{"formula": "hafnium diarsenide (HfAs2)", "sg": "I4/mcm", "xc": "r2SCAN meta-GGA", "ε1 at 633 nm": 19, "imaginary relative permittivity (2nk) at 633 nm": 13}
{"formula": "Pt10Mg5Si16", "sg": "F-43m", "xc": "r2SCAN meta-GGA", "ε1 at 633 nm": 12, "imaginary relative permittivity (2nk) at 633 nm": 18}